Simulation summary

We ran DFT-PBE on GeSi3O8 (P312) (P312 order with 50% unlike pairs) (remark: doubtful: it includes the strain energy of another functional's geometry) and found that its energy relative to the P3 ordering is 0.290 meV/atom.